Q: What does optB88-vdW//r2SCAN+rVV10 give for an inhibitor layer of isopropanol (bound by iPrOH → C3H7O* + ½ H2) on clean W(110) (surface cell area 1.48 nm²) (remark: r2SCAN+rVV10 missed its lab check on layers' densities and losses)?
A: The saturation coverage θ_sat (filled until no sites remain or further molecules gain over 1.3 eV less than the first) is 4.7 molecules per nm².